| Compound | System | Method | Remark | Result |
|---|---|---|---|---|
| surface-hydroxylated (0001) α-Al2O3 (areal density of bridging OH = 15.3 nm⁻²) | F atom (bonded to Nb; accepting an H bond from O; one of 5 alike) of intact adsorbed NbF5, at a coverage of 0.73/nm² | PBEsol ΔSCF on r2SCAN+rVV10 geometries | its lab check passed, but had no case like this; a bond of the surface opens; less sure, as electrons probably drifted into a level that the hole pulls down | EB(F 1s) (adsorbate-free surface E_vac = 0, calibrated to one experimental line) 690.03 eV |
| a-HfO2 (6.7 OH/nm²) | F atom (bonded to C; one of 5 alike) of intact adsorbed hexafluoroacetylacetone (enol), at a coverage of 0.84/nm² | r2SCAN ΔSCF on r2SCAN+rVV10 geometries | its lab check passed, but had no case like this; one small patch, and a learned potential made the glass; at best metastable, as a reacted form is lower; a bond of the surface opens | EB(F 1s) (adsorbate-free surface E_vac = 0, calibrated to one experimental line) 692.98 eV |
| α-cristobalite SiO2(101) with a surface Si–CH3 density of 4.9 nm⁻² | F atom (bonded to Si of the surface) of reacted WF6 (split into CH3F5W (with CH3 from the slab, with no bond to the surface) and F (on Si)), at a coverage of 0.61/nm² | r2SCAN ΔSCF on r2SCAN+rVV10 geometries | its lab check passed, but had no case like this; other products may be lower | EB(F 1s) (adsorbate-free surface E_vac = 0, calibrated to one experimental line) 691.75 eV |
| dimerized Si(100) (2×1) with a monolayer of H, one on each dimer atom | F atom (in C5H6F3O2; bonded to C; one of 3 alike) of reacted trifluoroacetylacetone (enol) (turned into C5H6F3O2 (with H from the slab, on Si)), at a coverage of 0.85/nm² | HSE06 ΔSCF on r2SCAN+rVV10 geometries | its lab check passed, but had no case like this; other products may be lower | EB(F 1s) (adsorbate-free surface E_vac = 0, calibrated to one experimental line) 692.27 eV |
| bare RuAl(110) | F atom (in CF; bonded to C) of reacted CF2 (split into CF (on Ru) and F (on Al)), coverage 1.00 per nm² | RPBE ΔSCF on r2SCAN+rVV10 geometries | its lab check passed, but had no case like this; other products may be lower | BE(F 1s) relative to the Fermi edge with single-line experimental calibration 685.90 eV |